Computed values

tetragonal BaMn2Am2O7 [I4/mmm] was studied in r²SCAN+U, where its nearest neighbours (Mn–O) equals 1.96 Å, its nearest neighbours (Am–O) equals 2.30 Å and its nearest neighbours (Ba–O) equals 2.76 Å.

Within r²SCAN, trigonal FePd2 [P-3m1] is found to have a nearest neighbours (Fe–Pd) of 2.61 Å.

Hg2SBrCl [C2/m] was studied in r²SCAN+rVV10, where its nearest neighbours (Hg–S) equals 2.37 Å, its nearest neighbours (Hg–Br) equals 2.47 Å and its nearest neighbours (Hg–Cl) equals 2.53 Å.

Within r²SCAN, PdAu8Zn2 [C2/m] is found to have a nearest neighbours (Au–Zn) of 2.73 Å and a nearest neighbours (Pd–Au) of 2.80 Å.

tetragonal CaGaBi2 [P4/nmm] was studied in r²SCAN+rVV10, where its nearest neighbours (Ga–Bi) equals 2.94 Å, its nearest neighbours (Bi–Bi) equals 3.36 Å and its nearest neighbours (Ca–Bi) equals 3.38 Å.

Within r²SCAN, orthorhombic LaIrGa [Pnma] is found to have a nearest neighbours (Ir–Ga) of 2.67 Å and a nearest neighbours (La–Ir) of 2.97 Å.

Within r²SCAN, monoclinic BaB4O6F2 [P21/c] is found to have a nearest neighbours (B–O) of 1.36 Å, a nearest neighbours (B–F) of 1.45 Å and a nearest neighbours (Ba–O) of 2.67 Å.

tetragonal GdSeF [P4/nmm] was studied in r²SCAN, where its nearest neighbours (Gd–F) equals 2.50 Å and its nearest neighbours (Gd–Se) equals 2.95 Å.